First-principles data

HSE06 gives Ba₄BiAsO₈ (space group Cmmm, No. 65) (uniaxial [100] strain of +1.5%) a lowest optical phonon at the zone centre (negative if imaginary) of -41.16 cm⁻¹. optB88-vdW predicts that ScIn₂Al (space group P4/mmm, No. 123) (lattice parameters set to YIn₂Al values) has a lowest optical phonon at the zone centre (negative if imaginary) of 57.01 cm⁻¹.